DFT results

Al3Li (space group Pm-3m, no. 221), anti-site disordering, LRO parameter 0.74, ordered = 1, random = 0 by PBEsol -> shortest Li–Li distance 2.77 Å, shortest Li–Al distance 2.78 Å, shortest Al–Al distance 2.75 Å